Simulation summary

Within r²SCAN, Al3Si2As3 [No. 31] is found to have a net magnetization of 0.00 μB/atom.
Within r²SCAN, SnTi8Ge7Sb4Te4 [No. 35] is found to have a net magnetization of 0.00 μB/atom.
Gd3LuPa4O16 [P-4m2] was studied in r²SCAN (remark: the magnetic order is undecided), where its net magnetization equals 0.29 μB/atom.
AlHg2LiO4 [No. 13] was studied in r²SCAN, where its net magnetization equals 0.00 μB/atom.